PBEsol+DMFT gives YFeAl4 (space group Pmma) a largest lasting moment of a d shell in the paramagnet of 0.249 μB, a largest instantaneous moment of a d shell of 1.666 μB and a mass enhancement of the quasiparticles of 1.230.
PBEsol+DMFT gives VAu (space group P21/m) a largest lasting moment of a d shell in the paramagnet of 0.317 μB, a largest instantaneous moment of a d shell of 1.946 μB and a mass enhancement of the quasiparticles of 1.300.
PBEsol+DMFT gives a Mo-on-Pt substitution in L12-ordered CoPt3 (1/24 substitution) a largest lasting moment of a d shell in the paramagnet of 1.575 μB and a largest instantaneous moment of a d shell of 1.894 μB.
PBEsol+DMFT predicts that a Ru-on-Ti substitution in Heusler TiCo2Al (space group Fm-3m) (1/8 substitution) has a largest lasting moment of a d shell in the paramagnet of 0.498 μB and a largest instantaneous moment of a d shell of 1.584 μB.
PBEsol+DMFT gives the (101) surface of RbCo2Se2 (space group I4/mmm) (3.7 Å film) a largest lasting moment of a d shell in the paramagnet of 1.447 μB and a largest instantaneous moment of a d shell of 1.768 μB.
PBEsol+DMFT predicts that ZrTiN2 (space group I41/amd) has a largest lasting moment of a d shell in the paramagnet of 0.143 μB, a largest instantaneous moment of a d shell of 1.442 μB and a mass enhancement of the quasiparticles of 1.175.
PBEsol+DMFT gives Ni3PtAg5 (space group Imm2) a largest lasting moment of a d shell in the paramagnet of 0.476 μB, a largest instantaneous moment of a d shell of 1.026 μB and a mass enhancement of the quasiparticles of 2.634.
PBEsol+DMFT gives Cs2PdH4 (space group P42/mnm) a largest lasting moment of a d shell in the paramagnet of 0.016 μB and a largest instantaneous moment of a d shell of 0.659 μB.